DFT results

formula	space group	system	theory	nearest-neighbour Cl–Mo distance, charge state 0 [Å]	displacement of Cl from the lattice site in charge state 0 [Å]	nearest-neighbour Cl–Mo distance, charge state -1 [Å]	displacement of Cl from the lattice site in charge state -1 [Å]
2H-MoS2	P63/mmc, no. 194	point defect Cl_S	DFT-HSE06	2.46	0.22	2.50	0.24